Zr-doped Σ3 (111)[1-10] symmetric tilt grain boundary of fcc Rh, 0.75 nm² per solute atom by RPBE (remark: the same calculation in r2SCAN missed its lab check) → min E_seg vs. substitutional solute in bulk Rh (E_seg < 0: segregation favored) -0.08 eV